Calculations on SnTiCaSrO₆ [Pmmm] with DFT (PBEsol) (remark: doubtful: it includes the strain energy of another functional's geometry) yield an energy of mixing from Sr2TiSnO6 and Ca2TiSnO6 in the P4/mmm structure of 0.865 meV/atom.